Simulation summary

With DFT-LDA, we obtain for a (100)-oriented HfTaSi₄ surface in Pmma (7.2 Å film) a surface energy of 1.64 J m⁻². With GGA-PBEsol, we obtain for a (101̄1)-oriented A-type lutetium sesquioxide surface in P3̄m1 (8.1 Å film) a computed minimum direct energy gap of 3.356 eV. In the lab, bulk Lu2O3 (cubic, Ia-3) shows a band gap of 5.8 eV. Calculations on TiTaC₂ in P4/mmm with GGA-PBEsol yield a computed bandgap of 0.00 eV. Calculations on a (100)-oriented TiNbSi₂ surface in Immm (7.2 Å film) with GGA-PBE yield an E_vac − EF of 3.97 eV. Calculations on a neutral vacant Mg site in MgSnSb₂ in R3m (28-atom cell) with r²SCAN+rVV10 yield a mean density of states in a window of roughly ±0.4 eV centred on EF of 0.301 states/eV per atom. Calculations on wurtzite mercury(II) sulfide in P6₃mc with r²SCAN+D4 (remark: doubtful: it includes the strain energy of another functional's geometry) yield a formation energy per atom of -0.23 eV/atom. As measured, HgS (P3121) has a formation enthalpy of -58.16 kJ/mol (298 K, red form). Calculations on a free-standing 2D crystal of ordered HfS₀.₅SeTe₀.₅ with optB88-vdW yield an electron affinity (EA) of 4.99 eV. Calculations on ordered ZnS₀.₅Se₀.₅ in P3m1 with PBE0@PBE yield a computed widest gap in the density of states around EF of 3.377 eV and a computed energy gap between occupied and unoccupied states of 3.377 eV.